formula & symmetry & functional & result \\
\hline
monoclinic Pd(BF$_4$)F & C2/c, no. 15 & r²SCAN+rVV10 & formation energy -2.30 eV atom⁻¹ \\
monoclinic Ba$_4$AsS$_2$Br & P2/m, no. 10 & r²SCAN+rVV10 & electron effective mass along b 0.31 m_e; electron effective mass along [101] 0.33 m_e; electron effective mass along [10$\bar{1}$] 1.3 m_e \\